Calculated properties

hafnon (hafnium(IV) silicate), V(Si) defect, net spin 1 μB at charge -1 and 2 μB at charge -2, in a metastable form at charge -1
functional: HISS
remark: may be a broken-symmetry spin state; one charge is never the lowest (negative U); the spin is unsure; this method missed its lab check
charge-state transition level (1−/2−) referenced to the VBM: 3.01 eV
charge-state transition level (1−/2−) under the CBM: 5.20 eV

amorphous In-Ga-Zn-O (In:Ga:Zn = 1:1:4), O atom (bonded to 4 Zn; 3.25 Å from the defect) at an O vacancy (charge +2; the missing O was bonded to 1 Ga and 3 Zn; nearest metals Zn at 1.8 Å, Zn at 2.3 Å, Zn at 2.3 Å, Ga at 2.3 Å and Ga at 3.2 Å)
functional: LAK on r2SCAN geometries
remark: such values missed their lab check; a learned potential made the glass; includes a lasting rearrangement of the glass
¹⁷O NMR quadrupolar coupling parameter C_Q: -1.76 MHz

N on O's site in amorphous In-Ga-Zn oxide (In:Ga:Zn = 4:1:1), mean over sites
functional: HSE06 hybrid DFT
remark: a learned potential made the glass; not checked against measurements, and a related check on crystals missed; a single hole may be bound too weakly
donor ionization energy (1+/0): 0.52 eV
charge-state transition level (0/1−) under the CBM: 0.41 eV
charge-state transition level (1+/0) referenced to the VBM: 1.69 eV
acceptor ionization energy (0/1−): 1.81 eV

cubic cobalt disilicide in Fm-3m, #225, C atoms dispersed at random in the lattice interstices, 12.1 per 100 lattice sites, begun on the site that a DFT search chose
functional: r2SCAN on PBEsol geometries
remark: the interstitials may not be on their most stable site; the lattice partly rebuilt itself on relaxing; some light atoms bonded to each other; not fully relaxed
approximate percentage of the projected density of states at E_F on Co atoms: 72 %
approximate percentage of the projected density of states at E_F on Si atoms: 20 %
approximate percentage of the projected density of states at E_F on C atoms: 8 %

cubic hafnium(III) nitride in Fm-3m, #225, S randomly substituted for N, 12.0 per 100 lattice sites, or 24% of the N sites, atoms at rest, averaged over directions
functional: r2SCAN + Kubo-Greenwood on PBEsol geometries
remark: not checked against measurements
ρ_res: 48.5 uOhm cm
specific residual resistivity of the defects ρ_0/c: 4.0 μΩ cm per % of sites

hydroxylated α-cristobalite SiO2(101) (4.9 OH/nm², single silanols), etch step (*O)2Si(OH)2 + H2O(g) + NH3(g) → (*O)Si(OH)3 + *OH + NH3(g) (H2O breaking the Si-O back bond, with NH3 as the proton's relay; once the site has reacted with 1 H2O), 1.63 nm² cell
functional: rev-vdW-DF2//r2SCAN+rVV10
remark: r2SCAN+rVV10 missed its lab check on barriers; a better way to the gas may need less; a higher saddle may lie on the way; the saddle covers only a later part of the step
overall barrier height (greatest energy of any state above any preceding one, desorption steps included): 1.24 eV

Mo(110) with 5.4×10¹⁴ Cl/cm² on its terrace, etch step *MoOCl3 + *Cl → MoOCl4(g) (the Mo is an adatom, and takes Cl from the terrace), 1.12 nm² cell
functional: transition-state theory on r2SCAN+rVV10
remark: not checked against measurements; the products lie above the transition state; the saddle may be that of another motion
log10 of the rate constant for crossing the barrier (in s⁻¹) at 25 °C: -2.6
log10 of the rate constant for crossing the barrier (in s⁻¹) at 250 °C: 3.9
log10 of the rate constant for crossing the barrier (in s⁻¹) at 600 °C: 7.3

the gas-phase dissociative electron attachment e⁻ + SiH2(C2H4) → SiH(C2H4)⁻ + H
functional: CCSD(T)//ωB97X-D3(BJ)
remark: not checked against measurements
E_th (thermochemical, 0 K): 2.18 eV

a 3-layer stack of MoSe2 in AbA BcB CaC stacking, sites lettered from the bottom, anions in capitals, in an applied vertical field D/ε0, positive upward, atoms held fixed
functional: HSE06 on r2SCAN+rVV10 geometries
remark: not checked against measurements
theoretical E_gap under a -2 V/nm applied field: 1.476 eV
theoretical E_gap under a 0 V/nm applied field: 1.622 eV
theoretical E_gap under a 2 V/nm applied field: 1.350 eV

InGaZnO4 (amorphous, quench rate = 270 K/ps), O atom (bonded to 2 In, 1 Ga and 1 Zn; 2.78 Å from the defect) at interstitial H (charge -1; as H on metal; nearest metals Zn at 1.7 Å, In at 2.0 Å, Zn at 2.1 Å, Ga at 2.7 Å and Ga at 3.4 Å)
functional: r2SCAN meta-GGA
remark: not checked against measurements; a learned potential made the glass; usually not the lowest form at this charge; without the cell's charged background, about 0.2 eV higher per unit of positive charge; with the core hole its sign may differ
O 1s binding energy shift in the initial-state approximation, relative to the O mean in the pristine film: 0.57 eV
defect-induced initial-state shift in the O 1s binding energy of the same atom: -0.05 eV

inward migration of O at the TaSi2(10-12) surface with Si termination, the most weakly bound atom of an adsorbed layer of 4.9 O atoms/nm² (5 per cell), with the others left on the surface, from its most stable site on the surface to that up to 2.15 Å deep
functional: rev-vdW-DF2 + harmonic transition-state theory
remark: not checked against measurements; the saddle leads to a state with a displaced host atom
log₁₀[k(200 °C)/s⁻¹]: -4.0
log₁₀[k(300 °C)/s⁻¹]: -1.0
log₁₀[k(400 °C)/s⁻¹]: 1.1

YF3(010) surface, reaction YH2* + F* → Y vacancy + YH2F(g) at a top Y atom (originally bonded to 8 F), 1.66 nm² cell
functional: RPBE//r2SCAN+rVV10
remark: not checked against measurements
energy to desorb the etch product: 4.16 eV

CHC adsorbed on Al/Co-terminated CoAl(110)
functional: RPBE//rev-vdW-DF2
remark: the same calculation in rev-vdW-DF2 missed its lab check
formation energy relative to CH4(g) and H2(g): 3.15 eV

gas-phase reaction GaCl2(SH) → GaCl2 + SH
functional: PBE0-D3(BJ)
remark: not checked against measurements
bond strength as the dissociation enthalpy at T = 298 K: 330.2 kJ/mol
reaction entropy at 298 K and 1 bar: 149 J/(mol K)

C + Rb system (two neutral atoms in free space), lowest electronic state found, positive if the Rb end is positive
functional: scalar-relativistic r2SCAN
electric dipole moment μ(r = 0.4 Å): -0.66 D
electric dipole moment μ(r = 0.45 Å): -1.13 D
electric dipole moment μ(r = 0.5 Å): -1.53 D
electric dipole moment μ(r = 0.6 Å): -2.11 D
electric dipole moment μ(r = 0.7 Å): 0.74 D
electric dipole moment μ(r = 0.8 Å): 1.58 D

O dangling bond (backed by one Si) near the interface of SiO2 on the polar faces of 4H-SiC, 3.3 Å into the amorphous SiO2 from interface 1, the Si face, (0001), of 4H-SiC against SiO2, total charge 0, reaction: O-H → bare O + H in a nearby bond
functional: r2SCAN meta-GGA
remark: one path at one site in one model; the bonds that change differ from those named; not checked against measurements
E_a,fwd: 2.60 eV
activation energy of the reverse reaction: 0.94 eV
reaction energy ΔE_r (E_FS − E_IS): 1.66 eV

layered hexagonal GaN doped with 8.33 cat% B, held flat, clamped to the wurtzite phase's (0001) plane at +1% biaxial strain, one quasi-random Ga44B4N48 cell
functional: r2SCAN+rVV10
average AIM (Bader) charge of Ga: 1.69 e
average AIM (Bader) charge of B: 2.28 e
average AIM (Bader) charge of N: -1.74 e

gas-phase reaction BMe2(OEt) → BMe2 + OEt
functional: ωB97M(2)//PBE0-D3(BJ)
remark: not checked against measurements
bond strength as the dissociation enthalpy at T = 298 K: 574.9 kJ/mol

initially bare TiN(100), then modified (N replaced by 2 O: 1.4 per nm²), recoil ejection of O from the surface, kick along the outward normal to the O atom, which has 1 O-Ti bond to the surface and is outermost, 0.71 nm² cell at 0 K, one trajectory after a recoil of 8.362 eV
functional: r2SCAN molecular dynamics
maximum restoring force F_max on O: 6.39 eV/Å
upward shift of the oxygen atom where the force is largest: 0.44 Å
trajectory angle to the surface normal upon detachment of the oxygen: 4 °
lateral KE of the ejected O as it comes clear: 0.00 eV
instantaneous kinetic energy of the substrate atoms as the O breaks clear: 0.29 eV
maximum slab-atom displacement d_max as the O clears the surface: 0.30 Å

reaction [Co(OH)3(H2O)3](aq) ⇌ [Co(OH)4(H2O)2]⁻(aq) + H⁺(aq)
functional: r2SCAN-D4/SMD//B3LYP-D4 with 12 explicit outer waters
remark: the same calculation in ωB97M-V/SMD missed its lab check; the method's mean absolute error on like measurements is 2.6 log units
pKa value at 25 °C: 6.2

product complex of the gas-phase reaction Zr(N(CH3)2)4 + HOSiH2OSiH2OH → Zr(OSiH2OSiH2OH)(N(CH3)2)3 + HN(CH3)2, singlet; second reactant: a molecular model of a pair of neighbouring silanols; surface modeled: silica
functional: PW6B95-D3(BJ)//ωB97X-D3(BJ)
remark: not checked against measurements
ΔH_298 with respect to the isolated reactants: -191.3 kJ/mol

atomic C adsorbed on Al/Sc-terminated Al3Sc(111) precovered with 13.8 Al per nm², 1.16 nm² cell
functional: optB88-vdW//rev-vdW-DF2
remark: the same calculation in rev-vdW-DF2 missed its lab check on clean surfaces; an adsorbed atom has sunk below the surface
change in adsorption energy relative to the clean surface (positive = weaker binding): -0.06 eV

the reaction IrCl(CO)3* + Zn* → Ir(CO)3* + ZnCl* on Ir(111)
functional: harmonic transition-state theory on optB88-vdW//rev-vdW-DF2
remark: the same calculation in rev-vdW-DF2 missed its lab check on barriers
log10 of the reverse reaction rate per site in s⁻¹ at unit coverages and 300 °C: 7.9

gaseous MoCp(NH2)⁺, quartet, cation of: amido(cyclopentadienyl)molybdenum
functional: ωB97M-V//ωB97X-D3(BJ)
remark: the doublet is spin-contaminated, so the true gap may differ much
doublet–quartet electronic energy gap (E_D − E_Q): 0.41 eV

antiparallel-stacked ZrSe2 bilayer in the AbC AcB configuration, sites lettered from the bottom, anions in capitals, in an applied vertical field D/ε0, positive upward, atoms held fixed
functional: rev-vdW-DF2
remark: not checked against measurements
theoretical E_gap under a 2 V/nm applied field: 0.296 eV

CH3C(CH2)C(CH3)CH3 on Ru(0001)
functional: rev-vdW-DF2
adsorbate net charge from Bader charge analysis: -0.25 e
adsorption-induced work function change at a coverage of one adsorbate per 1.02 nm²: -1.09 eV
upper end of the adsorbate's harmonic vibrational spectrum: 3080 1/cm

gas-phase dissociative ionization e⁻ + Ta(CH2Ph)Cl4 → Ta(CH2Ph)Cl3⁺ + Cl + 2 e⁻
functional: B2GP-PLYP-D3(BJ)//ωB97X-D3(BJ)
remark: not checked against measurements
E_th (thermochemical, 0 K): 10.04 eV

(100) face of bare copper, ordered monolayer of the phosphonic acid C12H27O3P (R-PO(OH)2 → RPO3H* + ½ H2, R = dodecyl), 5.26 molecules per nm², 2 per cell
functional: BEEF-vdW on rev-vdW-DF2 geometries
remark: not checked against measurements; a proton has passed between the heads, so the equation gives their average form
SAM formation energy per molecule vs the unfunctionalized surface and gas-phase precursor (negative if exothermic): -1.90 eV

amorphous Al2O3 with 7.2 OH/nm², reaction C6H4N3* + H* → benzotriazole at a full inhibitor layer of benzotriazole (bound by benzotriazole + OH* → C6H4N3* + H2O; 3.6 per nm²), 1.11 nm² cell
functional: transition-state theory on rev-vdW-DF2//r2SCAN+rVV10
remark: r2SCAN+rVV10 missed its lab check on layers' densities and losses; one patch of a glass that a learned potential made; other bonds change too; the loss may only thin the layer; the slab has a lower form
log10 of the net rate per site in s⁻¹ at 150 °C, for this reaction in the absence of competing ones: 1.6
log10 of the net rate per site in s⁻¹ at 250 °C, for this reaction in the absence of competing ones: 4.7
log10 of the net rate per site in s⁻¹ at 350 °C, for this reaction in the absence of competing ones: 6.8
log10 of the net rate per site in s⁻¹ at 450 °C, for this reaction in the absence of competing ones: 8.2

hexagonal lanthanum sesquioxide, (N(O) + V(La)) complex, charge +1, spin 1/2, on the O site with 4 La at a mean 2.39 Å, about C1 symmetry, nucleus: La with 6 O at 2.34 to 2.56 Å and 1 N at 3.26 Å, 3.26 Å from the atom with the most spin
functional: PBEsol on HSE06 geometries
remark: the isotropic part lacks core polarization
A_iso(¹³⁹La): -2.12 MHz
b(¹³⁹La) (A∥ = a_iso + 2b): 1.22 MHz

a-Si4O5N2, reaction Si-N + NH3 → Si-NH2 + H-N of one molecule with one Si-N bond, at one 1.84 Å bond picked for a low transition state and for a low product, with the attacked Si bonded to 3 O and 1 N, and the leaving N to 3 Si at angles of 110° and 142° to the bond
functional: PBE0-D3(BJ) on r2SCAN+rVV10 geometries
remark: a learned potential made the glass
theoretical E_g(Γ) before the molecule arrives: 6.07 eV

CH* → C* + H* on Pt(111)
functional: optB88-vdW//rev-vdW-DF2
remark: the same calculation in rev-vdW-DF2 missed its lab check
intrinsic activation energy of the surface step, from the adsorbed reactant: 1.30 eV